Computed values

CaRhO6Br (space group P312), +2.4% biaxial strain in the (0001) plane, other dimensions held / HSE / computed VBM–CBM gap 2.4 eV
H<sub>7</sub>N<sub>3</sub>O<sub>3</sub>Sn (space group No. 14) / r2SCAN+D3(BJ) / computed VBM–CBM gap 4.0 eV